Calculated properties

The tin–vacancy pair moving on the tantalum sublattice in θ-tantalum nitride (path: the lowest for long-range travel) was studied in r²SCAN (remark: not checked against measurements), where its migration barrier equals 4.20 eV.
diffusion of C_i along the (011) twin interface in TiSi2 (Strukturbericht C54) (with a the shortest axis and c the longest) was studied in RPBE (remark: not checked against measurements), where its migration barrier (along [100]) equals 0.86 eV, its migration barrier (along [01-1]) equals 0.82 eV, its migration barrier in the easiest direction minus the bulk's equals -0.02 eV and its migration barrier in the easiest direction minus the bulk's, plus the segregation energy equals -0.15 eV.
Within RPBE on r2SCAN geometries, vacancy-mediated migration of indium in OsAl (space group No. 221) (on Os's site, paired with a vacancy of Os) (remark: not checked against measurements; an upper bound; activation energies built on it missed their lab check) is found to have a migration barrier (in all three dimensions) of 2.88 eV and a top of the highest hop in which the guest moves (above the lowest guest-vacancy pair) of 1.96 eV.
Vacancy-mediated migration of silver in iridium monosilicide (IrSi) (space group No. 62) (on Si's site, paired with a vacancy of Si, axes b < a < c) was studied in PBEsol on r2SCAN geometries (remark: not checked against measurements; activation energies built on it missed their lab check), where its migration barrier (along [010]) equals 1.07 eV, its upper bound on the migration barrier (in all three dimensions) equals 2.24 eV and its top of the highest hop in which the guest moves (above the lowest guest-vacancy pair) equals 0.27 eV.
Vacancy-mediated migration of platinum in molybdenum phosphide (MoP) (space group No. 187) (on P's site, paired with a vacancy of P) was studied in PBEsol on r2SCAN geometries (remark: not checked against measurements; activation energies built on it missed their lab check), where its migration barrier (within the (001) plane) equals 1.71 eV, its upper bound on the migration barrier (in all three dimensions) equals 3.92 eV and its top of the highest hop in which the guest moves (above the lowest guest-vacancy pair) equals 1.44 eV.
Within RPBE on r2SCAN geometries, vacancy-mediated migration of indium in RuTi (space group No. 221) (on Ru's site, paired with a vacancy of Ru) (remark: not checked against measurements; a structure wasn't relaxed in its final electronic state; an upper bound; activation energies built on it missed their lab check) is found to have a migration barrier (in all three dimensions) of 3.85 eV and a top of the highest hop in which the guest moves (above the lowest guest-vacancy pair) of 1.33 eV.
Vacancy-mediated migration of manganese in rhodium aluminide (RhAl) (space group No. 221) (on Rh's site, paired with a vacancy of Rh) was studied in r²SCAN (remark: not checked against measurements; an upper bound; activation energies built on it missed their lab check), where its migration barrier (in all three dimensions) equals 3.39 eV and its top of the highest hop in which the guest moves (above the lowest guest-vacancy pair) equals 2.32 eV.
diffusion of the interstitial O along the coincidence interface of NiAl(110) with N-terminated wurtzite AlN(000-1) (matched at 8:11 surface cells, rotated by 12.4°, AlN strained by 3.7% and -2.7%) was studied in RPBE (remark: the same calculation in r2SCAN missed its lab check; an idealized interface; some host atoms leave their sites in the lowest form), where its migration barrier (along [001]) equals 2.01 eV, its migration barrier (along [1-10]) equals 1.24 eV, its migration barrier in the easiest direction minus the bulk's equals 1.15 eV and its migration barrier in the easiest direction minus the bulk's, plus the segregation energy equals -1.64 eV.
diffusion of the pair of substitutional Cl and a vacancy on Cu sites along the Σ5 (310)[001] symmetric tilt grain boundary in θ-CuAl2 was studied in r²SCAN (remark: not checked against measurements; a path might leave an antisite behind; a lower path may exist), where its migration barrier (along [1-30]) equals 2.58 eV.
Within r²SCAN, interstitial gold (Au_i) diffusion in titanium monosilicide (TiSi) (space group No. 62) (axes b < c < a) (remark: not checked against measurements) is found to have a migration barrier (along [010]) of 2.07 eV, a migration barrier (in all three dimensions) of 2.47 eV, a solution energy at the highest saddle (against bulk Au) of 6.46 eV, an energy of the true interstitial above the lowest form, where it takes a host atom's site of 0.45 eV and a migration barrier as a true interstitial, never resting on a host atom's site of 1.62 eV.
diffusion of the pair of substitutional W and a vacancy on Ni sites along the Σ5 (310)[001] symmetric tilt grain boundary in CsCl-type NiAl was studied in GGA-PBEsol (remark: not checked against measurements; a path might leave an antisite behind; a lower path may exist), where its migration barrier (along [1-30]) equals 3.92 eV, its migration barrier in the easiest direction minus the bulk's equals -0.30 eV and its migration barrier in the easiest direction minus the bulk's, plus the segregation energy equals -1.50 eV.
Interstitial osmium (Os_i) diffusion in molybdenum disilicide (MoSi2) (space group No. 139) was studied in RPBE on r2SCAN geometries (remark: not checked against measurements), where its migration barrier (within the (001) plane) equals 2.12 eV and its migration barrier (in all three dimensions) equals 2.53 eV.